Simulation summary

- PbBi₂Te₄ (R3m), ultrathin sheet, 1-layer: DFT-HSE06 (remark: doubtful: the step to a band edge, which was taken from another method's bands, may not hold here) calculated E_g 0.17 eV [experiment: bulk PbBi2Te4 (phase not stated): band gap 0.2 eV (approximate)]